Compound, Space group, Case, Functional, Remark, Result
S1 Se1 Te2 Zn4, "Amm2, No. 38", -, PBEsol, -, hole mass (harmonic mean over directions) 0.204 m_e
In1 P1 S2, "P-6m2, No. 187", -, rVV10, -, density of states within about 0.2 eV of the Fermi level 0.383 states/eV per atom; mean Fermi velocity 4.977 10⁵ m/s
C1 Ge4 Si4 Sn1, "Imm2, No. 44", -, r²SCAN+rVV10, -, density of states within about 0.2 eV of the Fermi level 0.085 states/eV per atom
As2 Bi1 Mg6 Sb1, "Ama2, No. 40", -, PBE, doubtful: the gap is so narrow that the bands may be inverted, mean electron mass 0.08 electron masses
B4 Nb1 Ti1, "P6/mmm, No. 191", -, PET-OMAD-S (machine-learned potential), -, volume 8.7 Å³ per atom
In2GaAsSb2, P3m1, +1% uniaxial strain along [1-100], PBE, without LO-TO splitting, top optical phonon 200 cm⁻¹
Ba2 O6 S1 Zn1, "Fm-3m, No. 225", -, MACE-MPA-0 (machine-learned potential), -, lowest optical phonon at the zone centre (negative if imaginary) 80.78 cm⁻¹
rock-salt CrN, "Fm-3m, No. 225", -, MS2, not the ground state, calculated band gap 0.00 eV
Lu1 O3 Y1, "P3m1, No. 156", -, BLYP, -, calculated smallest direct gap 4.365 eV
Ca1 O6 Sn2 Sr1, "P4/mmm, No. 123", -, rigid-ion Morse (force field), -, volume 13.2 Å³ per atom
Ge1 Nb1 Se8 Si1 Y1, "I-4m2, No. 119", -, LDA, -, lowest optical phonon at the zone centre (negative if imaginary) -52.87 cm⁻¹
F12 Na1 Rb2 V3, "R-3m, No. 166", -, r2SCAN, -, net moment 0.33 μB per atom
Fe2 O1 Se1, "Cmmm, No. 65", -, optB86b-vdW+U, -, largest spin moment on one atom 3.487 μB
O1 S1 Ta1, "Cmmm, No. 65", in the TaOSe lattice, r2SCAN, -, density of states within about 0.2 eV of the Fermi level 0.426 states/eV per atom
Ge1 Hf1 O3, "Amm2, No. 38", -, PBEsol, -, calculated smallest direct gap 2.978 eV
Hg1 Mg1 S3 Zn1, "P3m1, No. 156", -, MACE-MPA-0 (machine-learned potential), -, bulk modulus 56 GPa